HfSiO4 (I41/amd), B on Si's site next to N on O's site, charge -1, spin 1/2, about Cs symmetry, nucleus: O with 1 Si at 1.62 Å and 2 Hf at 2.11 to 2.25 Å, 2.86 Å from the atom with the most spin, mean of 2 alike | DD-PBE0 on HSE06 geometries (remark: the sign means little, as η is near 1) | C_Q(¹⁷O) -2.96 MHz
alpha-Al₂O₃, ruthenium at an interstitial site, charge +1, spin 1/2, about Ci symmetry, nucleus: O with 4 Al at 1.89 to 2.13 Å and 1 Ru at 2.08 Å, 2.08 Å from the atom with the most spin, mean of 4 alike | PBEsol on HSE06 geometries (remark: the sign means little, as η is near 1) | C_Q(¹⁷O) 2.24 MHz